tetragonal AlBN<sub>2</sub> [P-4m2, tetragonal] was studied in rev-vdW-DF2 (remark: doubtful: it includes the strain energy of another functional's geometry), where its energy relative to the composition-weighted average of BN and AlN in their F-43m forms equals 332.8 meV per atom.